First-principles data

According to r²SCAN, BaMg2IrH8 [P-3m1, trigonal] has a net magnetic moment of 0.0 μB/atom.